First-principles data

surface reaction CH₂CHO* + O* ⟶ CH₂CO* + OH* on the Ir(111) slab | rev-vdW-DF2 (remark: not checked against measurements) | reaction energy (each species adsorbed separately) -0.12 eV
HCN adsorbed on Al-terminated γ-TiAl(110) | optB88-vdW//rev-vdW-DF2 (remark: the same calculation in rev-vdW-DF2 missed its lab check on binding energies) | harmonic free energy of adsorption at 10 Pa (200 °C) -1.28 eV | harmonic free energy of adsorption at 10 Pa (300 °C) -1.02 eV | harmonic free energy of adsorption at 10 Pa (400 °C) -0.76 eV
peroxide defect (q = +2) formed by hole self-trapping in amorphous In-Zn oxide with In:Zn = 1:3, on atoms within a few Å of an O site at the top of the valence band, originally bonded to Zn at 1.98 Å, Zn at 1.98 Å, In at 2.07 Å, Zn at 2.14 Å | DD-PBE0 (remark: a learned potential made the glass; not checked against measurements, and a related check on crystals missed; one site in one model) | transition level below conduction band (+2/0) 1.62 eV | transition level above valence band (+2/0) 1.22 eV
gas-phase reaction AlMe2(NHtBu) → AlMe2 + NHtBu | a collision-limit estimate on PBE0-D3(BJ) (remark: not checked against measurements) | log10 of an upper bound on the high-pressure rate constant in s⁻¹ (200 °C) -24.9 | log10 of an upper bound on the high-pressure rate constant in s⁻¹ (300 °C) -17.0 | log10 of an upper bound on the high-pressure rate constant in s⁻¹ (400 °C) -11.6
surface reaction SiCl₃OC(CH₃)(CHC(CH₃)(O))(ads) → acac(ads) + SiCl₃(ads) on PtSi(011) with Si termination (lattice parameters b < a < c), acac: acetylacetonate | harmonic transition-state theory on r²SCAN+rVV10//rev-vdW-DF2 (remark: the same calculation in rev-vdW-DF2 missed its lab check on barriers; a lower, chelated state may have been missed; only an estimate, as no saddle converged) | log10 of the forward rate constant in s⁻¹ (200 °C) -1.5 | log10 of the forward rate constant in s⁻¹ (300 °C) 1.0 | log10 of the forward rate constant in s⁻¹ (400 °C) 2.8
N–Mo pair (neutral atoms, isolated), lowest electronic state found, classical scattering by the repulsive part of the potential, by centre-of-mass energy | scalar-relativistic ωB97M-V (remark: not checked against measurements) | momentum-transfer cross section (at 100 eV) 2.43 Å² | momentum-transfer cross section (at 300 eV) 1.52 Å² | momentum-transfer cross section (at 1000 eV) 0.741 Å² | momentum-transfer cross section (at 3000 eV) 0.329 Å²
NiAl(110) slab, initially bare, with O surface coverage of 26.0 atoms per square nanometre, reaction H2O(g) → O(surface) + H2(g), 0.92 nm² cell | r²SCAN+rVV10 (remark: this method missed its lab check; a rebuilt layer, which a real surface needn't reach) | mean reaction energy (from zero up to this coverage) -1.64 eV
P4mm PbTiO₃(001) ferroelectric capacitor with RuO₂-terminated SrRuO₃(001) top and bottom electrodes in short circuit, 25 cation planes thick, ending in PbO, cubic perovskite SrRuO3 strained to fit the film, abrupt single-domain model, planes counted from the interface that the polarization points away from | r²SCAN+rVV10 (remark: not checked against measurements) | out-of-plane polar cation-anion offset in cation plane 13 0.37 Å | out-of-plane polar cation-anion offset in cation plane 14 0.28 Å | out-of-plane polar cation-anion offset in cation plane 15 0.37 Å | out-of-plane polar cation-anion offset in cation plane 16 0.28 Å | out-of-plane polar cation-anion offset in cation plane 17 0.37 Å | out-of-plane polar cation-anion offset in cation plane 18 0.29 Å
clean Cu(111) compared with amorphous SiO₂ with an OH density of 4.1 nm⁻², initial uptake of pentakis(dimethylamido)tantalum after the inhibitor butanethiol (100 Pa; a full layer wherever it stays), precursor at 10 Pa | transition-state theory on optB88-vdW//r²SCAN+rVV10 (no better than guessing on published processes) (remark: r2SCAN+rVV10 missed its lab check on sticking probabilities; first steps on ideal surfaces, not a film's selectivity; one patch of a glass that a learned potential made; the limits are for a further step that takes 1 s or no time; the slab has a lower form; this approach missed its lab check on selectivity; uptake on Cu(111) is rough) | lower limit of log10 of the uptake rate on Cu(111) over that on SiO2 (150 °C) -39.8 | lower limit of log10 of the uptake rate on Cu(111) over that on SiO2 (250 °C) -35.8 | upper limit of log10 of the uptake rate on Cu(111) over that on SiO2 (150 °C) -29.1 | upper limit of log10 of the uptake rate on Cu(111) over that on SiO2 (250 °C) -24.6
vdW heterobilayer (top layer HfSe₂, bottom layer ZrSe₂, 0° twist, AbC BcA stacking), sites lettered from the bottom, anions in capitals, strained to a common lattice | HSE06-D3(BJ) on r²SCAN+rVV10 geometries (remark: not checked against measurements) | electrostatic potential step (vacuum above minus below) 13.3 mV
crystalline germanium (Fd-3m) with 2.0×10²⁰ cm⁻³ of nitrogen impurities occupying 0.463% of the lattice sites, periodic array of neutral dopants, at the undoped r2SCAN lattice, no spin-orbit coupling, conduction band edge taken at L | r²SCAN (remark: not checked against measurements; one dopant per cell can't show mixed charge states) | number of free carriers per dopant in the host's bands 0.00
Ti-site-substituted SrTiO₃ in the perovskite structure (3 Zr per 8 f.u.), one quasi-random cell, stress-free, space group P1, pseudocubic axes a ≤ b ≤ c | r²SCAN+rVV10 (remark: this method missed its lab check; the cell is polar, so this may be a frozen ferroelectric's response; omits the quantum motion that keeps real SrTiO3 non-polar) | soft-mode frequency along a 91 cm-1 | soft-mode frequency along b 188 cm-1 | soft-mode frequency along c 196 cm-1 | soft-mode share of the ionic permittivity along a 0.11 | soft-mode share of the ionic permittivity along b 0.14 | soft-mode share of the ionic permittivity along c 0.16
the Ni vacancy on Si-terminated fluorite NiSi2(311), ideal cut, lowest-energy termination | r²SCAN (remark: this method missed its lab check on pure metals' adatoms; its lowest form is Si vacancy plus Si on Ni's site; a lower path may exist; a lower form of the defect may exist; may depend on the cell's size; this ideal face wouldn't be stable in equilibrium) | migration barrier (along [0-11]) 1.71 eV | saddle-point energy relative to the unreconstructed defect (along [0-11]) 1.14 eV
wurtzite Al₀.₈₃Sc₀.₁₇N alloyed with In at 16.7% of the cation sites, stress-free, one quasi-random Al32Sc8In8N48 cell | r²SCAN+rVV10 | static permittivity perpendicular to c (at fixed strain) 9.25 | static permittivity along c (at fixed strain) 11.26
amorphous InGaZnO_x (In/Ga/Zn molar ratio 10/1/1), In atom (bonded to 4 O; 3.68 Å from the defect) at interstitial H (charge -1; as H on metal; nearest metals In at 1.8 Å, In at 1.9 Å, Ga at 3.1 Å, Ga at 3.3 Å and In at 3.3 Å) | LAK on r²SCAN geometries (remark: such values missed their lab check, which had only other elements; a learned potential made the glass; usually not the lowest form at this charge; includes a lasting rearrangement of the glass) | quadrupole coupling C_Q of ¹¹⁵In 161 MHz
Rh (Fm3̄m), (111) coherent twin boundary, under 3% compressive strain along the plane's normal, counting the work against that constant stress | RPBE on r²SCAN geometries (remark: not checked against measurements) | fault energy 86.2 mJ/m²
wurtzite AlN alloyed with In at 16.7% of the cation sites, (0001) film at +3% biaxial strain, one quasi-random Al40In8N48 cell, single domain | r²SCAN+rVV10 | clamped-ion piezoelectric constant e33 -0.37 C/m² | internal-strain part of the piezoelectric constant e33 2.31 C/m² | clamped-ion elastic constant C33 397 GPa
gas-phase dissociative electron attachment e⁻ + TaCl3(OiPr) → TaCl3 + OiPr⁻ | B2GP-PLYP-D3(BJ)//ωB97X-D3(BJ) (remark: not checked against measurements; a ground state's spin is unsure) | thermochemical threshold energy at 0 K 3.02 eV
the gas-phase dissociative electron attachment e⁻ + GeMe3I → GeMe3 + I⁻ | ωB97M-V//ωB97X-D3(BJ) (remark: not checked against measurements) | thermochemical threshold energy at 0 K 0.19 eV
gas-phase ion-pair formation e⁻ + Sn(allyl)Me3 → Sn(allyl)Me2⁺ + CH3⁻ + e⁻ | r²SCAN-D4//ωB97X-D3(BJ) (remark: not checked against measurements) | thermochemical threshold energy at 0 K 8.92 eV
aqueous [CrCl5(H2O)]²⁻, octahedral, quartet | B3LYP-D4/C-PCM with no outer waters | O-H bond length of the most positive H 0.974 Å | zero-point energy 80.2 kJ/mol | coordination number of Cr 6
reaction TiCpCl* → Ti(Cp)* + Cl* on Si-terminated C54-TiSi2(111) | rev-vdW-DF2 | Ti-Cl distance in the transition state (breaking bond) 3.28 Å | magnitude of the transition state's imaginary frequency (rigid slab) 107 cm-1 | net Bader charge on the adsorbate in the transition state 0.25 e | zero-point correction to the forward barrier -0.02 eV
Al₂O₃ with an amorphous structure, reaction Al-O + HCl → Al-Cl + H-O of one molecule with one Al-O bond, at one 1.88 Å bond picked for a low transition state, with the attacked Al bonded to 5 O, and the leaving O to 3 Al at angles of 94° and 131° to the bond, in the product | r²SCAN+rVV10 (remark: a learned potential made the glass; other bonds change too; the molecule falls apart with no barrier; the attacked bond doesn't fully break) | Bader charge of the attacked Al 2.51 e | Bader charge of the leaving O -1.53 e | Bader charge of the molecule's Cl -0.84 e | Bader charge of the transferred H 0.65 e
OH* on Al/Rh-terminated RhAl(110), 1.01 nm² cell | rev-vdW-DF2 (remark: not checked against measurements; the surface itself rearranges; may be far too high, as forms that rebuild the surface were set aside) | mean formation energy per adsorbate (15.8 per nm², against H2O(g) and H2(g)) -0.61 eV